Calculated properties

r²SCAN+rVV10 gives HF/a-HfO2 (coverage 15.1 nm⁻², clean starting surface) (cell area 1.20 nm²) (remark: a rebuilt layer, which a real surface needn't reach; from a provisional projection; one patch of a glass that a learned potential made) a mean ICOHP of the intact back bonds to Hf before the modification (lifted surface O bonded to 2 H of the added atoms) of -3.33 eV and a mean ICOHP of the intact back bonds to Hf after the modification (lifted surface O bonded to 2 H of the added atoms) of -3.97 eV.